DFT results

Q: What does LAK give for the point defect $\mathrm{Si_{N}}$ (next to 1 Ga and 3 In) in ordered In$_{0.5}$Ga$_{0.5}$N [P3m1, trigonal] (under +0.75% of biaxial strain in the (0001) plane (on the ordered crystal's own axes), 1 in 18)?
A: The total magnetic moment per cell is 1 μB and the largest atomic spin magnetic moment is 0.193 μB.

Task: estimate the DFT-HSE06 result for the point defect $\mathrm{V_{Zn}}$ (q = 0) in ordered Hg$_{0.5}$Zn$_{0.5}$Te [R3m, rhombohedral] (under +2.4% of biaxial strain in the (0001) plane ({111} on the underlying cubic axes), 28-atom cell).
Answer: total magnetic moment per cell 2 μB and largest atomic spin magnetic moment 0.132 μB

Q: What does DFT (LDA) give for the point defect $\mathrm{Bi_{Se}}$ (next to 3 Mg and 1 Zn) in ordered Mg$_{0.5}$Zn$_{0.5}$Se [R3m, rhombohedral] (1 in 14)?
A: The total magnetic moment per cell is 0.999 μB and the largest atomic spin magnetic moment is 0.299 μB.

Q: What does B3LYP give for the point defect $\mathrm{V_{S}}$ (q = 0) in MoSTe [P$\bar{3}$m1, trigonal] (under -0.8% of biaxial strain in the (0001) plane (on the ordered crystal's own axes), 24-atom cell) (remark: doubtful)?
A: The total magnetic moment per cell is 0.500 μB and the largest atomic spin magnetic moment is 0.146 μB.